Computed values

formula; system; method; remark; result
bare Ru(0001) surface; tetrakis(dimethylamido)zirconium adsorbed, 1.01 nm² cell; optB88-vdW//r2SCAN+rVV10; "not checked against measurements; crowded by its periodic images"; molecular adsorption energy (negative if bound) -3.33 eV
Si(100)-(2×1):H with one H per dimer atom; reaction Si-H* + BuSH → Si-SBu* + H2 (BuSH = butanethiol), 1.18 nm² cell, gas at 10 Pa; transition-state theory on ωB97M-V//r2SCAN+rVV10; "r2SCAN+rVV10 missed its lab check on sticking probabilities; with estimated vibrations"; log10 of the rate constant of the reaction from the adsorbed state in s⁻¹ (250 °C) -6.4